Simulation summary

1. amorphous gallium zinc oxide with an atomic Ga:Zn ratio of 1:1, Zn atom (bonded to 4 O at 1.88 to 2.08 Å), defect-free, melt-quenched sample 1: r2SCAN with semicore states (remark: such values missed their lab check; a learned potential made the glass) C_Q (e²qQ/h) of ⁶⁷Zn 39.0 MHz
2. diamond cubic silicon (Fd-3m), N interstitial defect next to a N interstitial defect, charge 0, C2h symmetry, local vibrational mode: the 2nd highest of 8, shared by the defect's N and N: HSE06 at r2SCAN's lattice vibrational wavenumber in the harmonic approximation using a cell with 64 sites and a single k point 991 cm-1
3. gaseous GeF2Cl2⁺, doublet, cation of: dichlorodifluorogermane: ωB97X-D3(BJ) zero-point vibrational energy (ZPVE) 0.207 eV, ω_min (harmonic) 124 cm-1, ω_max (harmonic) 857 cm-1
4. clean Ru(0001) surface, intact adsorbed hexafluoroacetylacetone (enol), θ = 0.99 nm⁻²: r2SCAN on r2SCAN+rVV10 geometries work function after adsorption 5.21 eV
5. amorphous In-Ga-Zn-O (In:Ga:Zn = 2:1:3), O atom (neighbours Ga at 1.80 Å (which has 4 O), In at 2.15 Å (5 O), In at 2.19 Å (5 O); 2.53 Å from the defect) at an O vacancy holding one H (charge +1; as H on metal; the missing O was bonded to 1 In, 2 Ga and 1 Zn; nearest metals Ga at 1.8 Å, Zn at 2.0 Å, Ga at 2.3 Å, In at 2.6 Å and In at 3.3 Å): r2SCAN ΔSCF (remark: not checked against measurements; a learned potential made the glass; without the cell's charged background, about 0.2 eV higher per unit of positive charge) core-electron binding energy shift ΔCEBE of O 1s from the O mean in the defect-free film -0.23 eV
6. gas-phase reaction Ti(OiPr)4 → TiH(OiPr)3 + Me2CO: transition-state theory on PBE0-D3(BJ) (remark: not checked against measurements; the saddle lies below the separated products) log10 of the HPL rate constant k∞ in s⁻¹ at 200 °C -8.4, log10 of the HPL rate constant k∞ in s⁻¹ at 300 °C -4.5, log10 of the HPL rate constant k∞ in s⁻¹ at 400 °C -1.7
7. outward diffusion of O at the Ni/Si-terminated NiSi(111) surface, axes b < a < c, the most weakly bound atom of an adsorbed layer of 10.4 O atoms/nm² (8 per cell), with the others left on the surface, from its most stable site up to 2.15 Å deep to that on the surface: r2SCAN+rVV10 + harmonic transition-state theory on rescaled rev-vdW-DF2 geometries and vibrations (remark: not checked against measurements; the layer reconstructs the surface, and other reconstructions may be lower; metastable, as a structure with another adatom moved lies lower; the saddle leads to a state with another adatom moved) log₁₀(k/s⁻¹) at 200 °C 5.0, log₁₀(k/s⁻¹) at 300 °C 6.4, log₁₀(k/s⁻¹) at 400 °C 7.4
8. the aqueous cleavage of the Si-Si bond of Si(SiH3)F2-SiH3 (a cluster model of silicon) by water (helped by NH3), 3 further explicit waters, etchant at 1 mol/L, associative path: ωB97M-V/C-PCM//B3LYP-D4 (remark: this method missed its lab check) Δ‡G at 25 °C (greatest increase from the reactants or any preceding local minimum) 43.3 kJ/mol, log10 of the pseudo-first-order Eyring rate constant per bond in s⁻¹ at 25 °C and 1 mol/L etchant 5.2